Calculated properties

Si vacancy near the 4H-SiC/nitrided SiO2 interface, polar faces, 0.6 Å into the 4H-SiC from interface 1, the Si face, (0001), of 4H-SiC against nitrided SiO2, at a site bonded to 3 C + 1 N by DFT-HSE06 (remark: one site in one model; the defect moves or rebonds away from this site; this method missed its lab check) -> A_iso(C-13) at the site of maximum spin density, q = +1 132.8 MHz